We ran r²SCAN+SOC on orthorhombic CuGe₂As₃ (space group Imm2) and found that its volume is 22.0 Å³/atom.

We ran r²SCAN+D3(BJ)-ATM on the (112̄0) facet of hexagonal sodium tantalum vanadium selenide Na₂TaVSe₄ (space group P6̄m2) (film thickness 8.6 Å) and found that its largest spin moment on one atom is 2.134 μB.

We ran N12-SX on a freestanding sheet of rhombohedral hafnium zirconium sulfide Hf₃ZrS₈ (space group R3̄m) (1-layer slab) and found that its calculated band gap is 2.15 eV.

When neutral V(Pt) (next to 2 Cu and 10 Pt) in tetragonal intermetallic Pt₈Cu (space group I4/mmm) (27 atoms/cell) is calculated with DFT (PBEsol), the density of states within about 0.4 eV of the Fermi level is 1.299 states/eV per atom.

We ran r²SCAN+D3(BJ) on rhombohedral magnesium lutetium aluminum oxide MgLuAlO₄ (space group R3m) and found that its calculated band gap is 4.40 eV.

We ran DFT-LDA on Ti6Sn2O (space group P-3m1) and found that its density of states within about 0.4 eV of the Fermi level is 1.073 states/eV per atom.

When Cd(Ga) in trigonal GaBAs₂ (space group P3m1) (substituted fraction x = 1/9) is calculated with r2SCAN meta-GGA (remark: doubtful), the substitution energy is 1.20 eV.

When a freestanding sheet of trigonal hafnium tin selenide Hf₂SnSe₆ (space group P3̄1m) (1-layer slab) is calculated with HSE12, the calculated smallest direct gap is 1.748 eV.

When neutral Pd(Zn) in cubic intermetallic ScPdAuZn (space group F4̄3m) (32 atoms/cell) is calculated with r²SCAN+SOC, the density of states within about 0.4 eV of the Fermi level is 0.461 states/eV per atom.

We ran DFT (PBEsol) on neutral Ga(Pd) (site 5 of 5) in tetragonal intermetallic VPd₁₄Ga (space group P4/mmm) (supercell size: 32 atoms, reference: pure elements) and found that its formation energy is -1.70 eV.

When a (100)-cut slab of scandium telluride Sc₂Te (approximately 8 Å thick) is calculated with r2SCAN meta-GGA, the density of states within about 0.2 eV of the Fermi level is 1.071 states/eV per atom.

We ran DFT-LDA on the (010) surface of Pd3Au2Al (space group Cmmm) (18.6 Å film) and found that its calculated band gap is 0.00 eV.

When a (100) film of CoZnSn (about 10 Å thick (on the ordered crystal's own axes), with Mn for the outermost Co) is calculated with DFT-LDA, the density of states within about 0.2 eV of the Fermi level is 0.656 states/eV per atom, the spin polarisation near the Fermi level is -7.30 % and the largest spin moment on one atom is 2.988 μB.

When hexagonal InAl₂P₂As (space group P6₃mc) is calculated with DFT-LDA, the hole mass (harmonic mean over directions) is 0.227 m_e.

We ran HSE06 hybrid DFT on neutral Co(Mg) in cubic magnesium cobalt gallium carbide MgCo₆GaC₂ (space group Fm3̄m) (40 atoms/cell) (remark: doubtful) and found that its net spin moment of the cell is 34.08 μB.

When V3Rh2Pt3 (space group Pm) is calculated with MACE-MPA-0 (machine-learned potential), the shear modulus (Hill average) is 90.87 GPa, the Young's modulus (Hill average) is 239.9 GPa, the highest zone-centre vibration of the computed cell is 202.7 cm⁻¹, the energy of mixing from V3Rh5 and V3Pt5 in the Amm2 structure is -30.43 meV/atom, the Poisson's ratio (Hill average) is 0.320 and the longitudinal speed of sound in a polycrystal is 4.999 km/s.